Computed values

Compound; Space group; Case; Theory; Remark; Surface energy [J/m2]; experiment
tetragonal Cu1 Li3 O3; P4_2/mnm; (201) surface plane; r2SCAN+rVV10; -; 1.06; -
Pu2C3-type La2C3; -; (211) surface plane; r²SCAN; -; 0.90; -
Sr7Nb2O12; P2/c; (010) surface; r²SCAN; -; 0.85; -
monoclinic O7 Sc5; C2/m; (31-1) surface plane; r²SCAN; -; 1.30; -
monoclinic Al2 S1 Te2; Cc; (010) surface plane; r2SCAN+rVV10; -; 0.47; -
orthorhombic Be1 N2 Ti1; Pna2_1; (010) surface plane; r²SCAN; -; 1.71; -
tetragonal Pd5 Si2 Y2; P4/mmm; (103) surface plane; r²SCAN; -; 1.45; -
YGeCl; P4/nmm; (001) surface; r2SCAN+rVV10; -; 0.35; -
Mg3Hf5O13; P1; (100) surface; r²SCAN; -; 1.59; -
orthorhombic Mg4 O18 Si7; Cccm; (010) surface plane; r²SCAN; perhaps lowered by a distortion; 1.28; -
rhombohedral Ca7 Nb2 O12; R32; (10-10) surface plane; r²SCAN; -; 1.17; -
tetragonal Al2 Cu1 Li1 Te4; I-4; (100) surface plane; r2SCAN+rVV10; -; 0.59; -
tetragonal Cu1 Mg2 Sc1 Te4; I-4; (100) surface plane; r2SCAN+rVV10; -; 0.84; -
silica sodalite (SiO2); -; (110) surface plane; r²SCAN; -; 0.50; SiO2 (amorphous): mean surface energy 0.259 J/m² (296 K, surface enthalpy, dried precipitated silica gel, heat of solution calorimetry)
cubic Mg1 O4 Zn3; P-43m; (211) surface plane; r²SCAN; -; 1.62; -
tetragonal Cs8 I6 Pd1; I4/mmm; (312) surface plane; r2SCAN+rVV10; -; 0.21; -
Zr5Ir3C; P63/mcm; (11-22) surface; r²SCAN; -; 1.82; -
trigonal Al4 Au3 Pd3 Zn2; P-3m1; (01-14) surface plane; r²SCAN; -; 1.04; -
triclinic Ag1 Ge4 Lu7 O20; P1; (021) surface plane; r²SCAN; -; 1.10; -
1T-TiSe2; P-3m1; (0001) surface; r2SCAN+rVV10; -; 0.19; -
orthorhombic Co1 Fe1 Hf1; Imma; (121) surface plane; r²SCAN; -; 2.48; -
triclinic Cl5 Cu1 La6 O13 W2; P-1; (110) surface plane; r2SCAN+rVV10; perhaps lowered by a distortion; 0.88; -
La2W3O12; C2/c; (110) surface; r²SCAN; -; 0.53; -
monoclinic Al1 Ca2 Nb1 O6; P2_1/c; (11-2) surface plane; r²SCAN; -; 1.51; -